| Crystal | Symmetry | Case | Functional | Remark | Result |
|---|---|---|---|---|---|
| AlRh2Ti | I4/mmm | - | DFT-PBEsol | - | volume 14 Å³/atom |
| AlIn2As2Sb | P3m1 | - | DFT (r2SCAN) | - | density 5.093 g/cm³; mean distance to the nearest neighbour 2.622 Å; lattice constant a 4.318 Å; lattice constant c 10.67 Å; mean distance from the As site to its 4 nearest neighbours 2.623 Å |
| SnPt2SiS2 | P21 | - | HISS+SOC | doubtful: it includes the strain energy of another functional's geometry | energy of mixing from PtSiS and PtSnS in the Pca21 structure 51.92 meV/atom |
| ZnAuPtSr | R3m | - | DFT (r2SCAN) | - | density of states within about 0.2 eV of the Fermi level 0.288 states/eV per atom; mean Fermi velocity 7.238 10⁵ m/s |
| B2PAs | Pmc21 | under biaxial strain of -1.2% in the (001) plane | hybrid DFT (HSE06) | - | lowest optical phonon at the zone centre (negative if imaginary) 146.5 cm⁻¹ |
| Sn3HfSSe7 | P3m1 | under biaxial strain of -2.4% in the (0001) plane | HSE06+D3(BJ) | - | volume 23 Å³/atom |
| AlNaI4 | I-4 | - | vdW-DF-cx | doubtful | hole mass (harmonic mean over directions) 2.190 m_e |
| chalcopyrite AgGaS2 | I-42d | +1.2% uniaxial strain along [110] | hybrid DFT (HSE06) | - | lowest optical phonon at the zone centre (negative if imaginary) 39.80 cm⁻¹ |